Simulation summary

crystal	case	method	remark	energy change on desorption of the etch product [eV]
5-coordinated surface site of GaF3 (01-12)	reaction Ga(DME)* + 3 F* → Ga vacancy + GaF3(DME)(g) (DME = 1,2-dimethoxyethane) at a top Ga atom (originally bonded to 5 F), simulation cell with a 2.01 nm² cross-section parallel to the surface	rev-vdW-DF2//r²SCAN+rVV10	not checked against measurements	4.07